t-phase HfO$_2$ (P42/nmc) with 6.25% La (cation-site basis) and 1.56% compensating O vacancies (O-site basis), clamped to the polar phase's (111) plane at +1% biaxial strain, in its own lowest orientation, one quasi-random Hf30La2O63 cell | r2SCAN+rVV10 (remark: the tetragonal cell is distorted, and is tetragonal only on average) | ρ 10.138 g/cc | effective polar optical phonon frequency 236 1/cm
Rh$_{65}$N$_{35}$ in amorphous form, melt-quenched | DFT (PBEsol) (remark: some light atoms bonded to each other; partly a metal with trapped N2 molecules; not fully relaxed; a learned potential made the glass) | ρ 9.35 g/cc
wurtzite AlN with In on 8.33% of the cation sites, (0001) film at -2% biaxial strain, one quasi-random Al44In4N48 cell | r2SCAN+rVV10 | ρ 3.846 g/cc | effective IR-active phonon frequency for E ⊥ c 686 1/cm | effective polar phonon frequency parallel to c 630 1/cm
Sn-doped polar orthorhombic HfO$_2$ (Pca2₁) with Sn on 6.25% of cation sites, (001) film at +2% biaxial strain, one quasi-random Hf30Sn2O64 cell | r2SCAN+rVV10 | ρ 10.060 g/cc | effective polar optical phonon frequency 285 1/cm
solid-state HgBr$_2$, molecular crystal, space group Cmc21, 2 formula units per primitive cell | rev-vdW-DF2 | ρ 6.263 g/cc | shortest cell axis length 4.441 angstrom | second-longest unit-cell edge 6.915 angstrom | largest of the lattice parameters a, b and c 12.447 angstrom | lowest Γ-point optical phonon wavenumber 14 1/cm
intermetallic TiAl [P4/mmm], chemical (antisite) disorder, long-range order parameter 0.49, where 1 is ordered and 0 random | DFT (PBEsol) | mass density 3.89 g/cc | volumetric strain with respect to the ideal crystal with an equal number of sites (error bar of at least 0.5 percentage points) 1.2 %
solid Zr(C11H19NSi)Cl2 (C11H19NSi has SMILES CC(C)(C)[N-][Si](C)(C)c1ccc[cH-]1), molecular crystal, space group P-1, 2 formula units per primitive cell, hypothetical packing copied from the Ti analogue, an ordered model of a disordered crystal | rev-vdW-DF2 | ρ 1.548 g/cc
monoclinic (P21/c) Hf$_{0.5}$Zr$_{0.5}$O$_2$ where Al and Si occupy 12.5% and 6.25% of the cation sites and compensating vacancies occupy 3.12% of the O sites, stress-free, one quasi-random Hf13Zr13Al4Si2O62 cell | r2SCAN+rVV10 | ρ 7.128 g/cc | effective polar optical phonon frequency 347 1/cm
hafnium nitride HfN [Fm-3m], random vacancies on the N sublattice, 2.9 per 100 lattice sites, or 6% of the N sites | DFT (PBEsol) | mass density 14.1 g/cc | volumetric strain with respect to the ideal crystal with an equal number of sites (error bar of at least 0.5 percentage points) 0.0 %
w-GaN:Nd with Nd at 8.33% of cation sites, stress-free, one quasi-random Ga44Nd4N48 cell | r2SCAN+rVV10 | ρ 6.266 g/cc | effective IR-active phonon frequency for E ⊥ c 522 1/cm | effective polar phonon frequency parallel to c 489 1/cm
solid Gd(C12H22NO2)3 (C12H22NO2 has SMILES CCC(C=C([O-])C(C)(C)C)=NCCOC), molecular crystal, space group P-1, 2 formula units per primitive cell, hypothetical packing copied from the Nd analogue | rev-vdW-DF2 | ρ 1.352 g/cc
monoclinic (P21/c) Hf0.5Zr0.5O2 with Ge on 6.25% of the cation sites, clamped to the polar phase's (001) plane at 0% biaxial strain, in its own lowest orientation, one quasi-random Hf15Zr15Ge2O64 cell | r2SCAN+rVV10 | ρ 7.866 g/cc | effective polar optical phonon frequency 340 1/cm
tetragonal P42/nmc HfO$_2$ with N occupying 3.12% of anion sites and compensating V_O on 1.56% of O sites, clamped to the polar phase's (001) plane at +2% biaxial strain, in its own lowest orientation, Hf32O61N2 cell | r2SCAN+rVV10 (remark: the tetragonal cell is distorted, and is tetragonal only on average) | ρ 10.180 g/cc | effective polar optical phonon frequency 241 1/cm
RhAl [Pm-3m], randomly placed interstitial C atoms, 2.8 per 100 lattice sites | DFT (PBEsol) (remark: a cell changed shape, which a film might not allow) | mass density 8.06 g/cc | volumetric strain with respect to the ideal crystal with an equal number of sites (error bar of at least 0.5 percentage points) 2.6 %
HfO$_2$:Be (Pca2₁, 3.12% cation-site substitution, 1.56% of O sites vacant for charge balance), (111) film at +2% biaxial strain, one quasi-random Hf31BeO63 cell | r2SCAN+rVV10 | ρ 10.035 g/cc | effective polar optical phonon frequency 287 1/cm
solid-state GeI$_4$, molecular crystal, space group Pa-3, 8 formula units per primitive cell, hypothetical packing copied from the Si analogue | rev-vdW-DF2 | ρ 4.612 g/cc | lattice constant 11.867 Å
ZrO$_2$ with the monoclinic P21/c structure and 12.5% cationic substitution by Ce, stress-free, one quasi-random Zr28Ce4O64 cell | r2SCAN+rVV10 | ρ 5.932 g/cc | effective polar optical phonon frequency 330 1/cm
nickel silicide NiSi$_2$ [Fm-3m], B randomly substituted for Si, 5.8 per 100 lattice sites, or 9% of the Si sites | DFT (PBEsol) | mass density 4.92 g/cc | volumetric strain with respect to the ideal crystal with an equal number of sites (error bar of at least 0.5 percentage points) -3.7 %
P42/nmc-phase ZrO$_2$ with 6.25% Al and 6.25% Ga cation substitution, compensated by vacancies on 3.12% of the O sites, stress-free, one quasi-random Zr28Al2Ga2O62 cell | r2SCAN+rVV10 (remark: the tetragonal cell is distorted, and is tetragonal only on average) | ρ 5.852 g/cc | effective polar optical phonon frequency 270 1/cm
Ca-doped m-HfO$_2$ (P21/c), 3.12 cat% Ca, with 1.56% compensating O vacancies, clamped to the polar phase's (001) plane at -1% biaxial strain, in its own lowest orientation, one quasi-random Hf31CaO63 cell | r2SCAN+rVV10 | ρ 10.109 g/cc | effective polar optical phonon frequency 354 1/cm
solid Y2(C4H14NSi2)6 (C4H14NSi2 has SMILES C[SiH](C)[N-][SiH](C)C), molecular crystal, space group P-1, 2 formula units per primitive cell | rev-vdW-DF2 | ρ 1.257 g/cc | lowest Γ-point optical phonon wavenumber 19 1/cm
wurtzite ZnO with Be on 25% of the cation sites, (0001) film at 0% biaxial strain, one quasi-random Zn36Be12O48 cell | r2SCAN+rVV10 | ρ 5.436 g/cc | effective IR-active phonon frequency for E ⊥ c 456 1/cm | effective polar phonon frequency parallel to c 421 1/cm
solid Cu2(C10H17N2)2 (C10H17N2 has SMILES CC1(C)CC2CC(C)(C)[N-]C2=N1), molecular crystal, space group Pbca, 4 formula units per primitive cell | rev-vdW-DF2 | ρ 1.417 g/cc | shortest cell axis length 10.648 angstrom | second-longest unit-cell edge 11.341 angstrom | largest of the lattice parameters a, b and c 17.766 angstrom | lowest Γ-point optical phonon wavenumber 23 1/cm
w-AlN:La with La at 16.7% of cation sites, (0001) film at +2% biaxial strain, one quasi-random Al40La8N48 cell | r2SCAN+rVV10 | ρ 4.076 g/cc | effective IR-active phonon frequency for E ⊥ c 498 1/cm | effective polar phonon frequency parallel to c 465 1/cm